Simulation summary

Sc4RhPt2Ag (No. 166) by r²SCAN => nearest neighbours (Sc–Rh) 2.77 Å, nearest neighbours (Sc–Pt) 2.79 Å, nearest neighbours (Sc–Ag) 2.88 Å
C8H9CoNO6 (No. 2) by r²SCAN+rVV10 => elastic constant (C11) 60.1 GPa, elastic constant (C12) 21.0 GPa, elastic constant (C13) 29.1 GPa, elastic constant (C22) 26.0 GPa, elastic constant (C23) 28.3 GPa, elastic constant (C33) 81.3 GPa
NiFeTeO6 (No. 102) by r²SCAN+U => mean electron mass 4.30 m_e
LaMgFe4 (No. 216) by r²SCAN => net moment 1.55 μB/atom
La2Pd2In (Immm) by r²SCAN => resistivity times mean free path along worst axis 16.6 ×10⁻¹⁶ Ω m²
Mg2Pt2Zn (No. 71) by r²SCAN => shear modulus 45.3 GPa, Young's modulus 120 GPa, Poisson ratio 0.33, density 9.84 g/cm³, hydrostatic bulk modulus 108 GPa, universal anisotropy index 0.91
BaAg2SnTe3S (P1) by r²SCAN+rVV10 => distance to the next valence band 0.99 eV
PbCrO3 (Pm-3m) by r²SCAN+U => sizes of spin moments (with spin-orbit coupling, Cr) 1.96 μB, net spin moment (with spin-orbit coupling) 2.00 μB per formula unit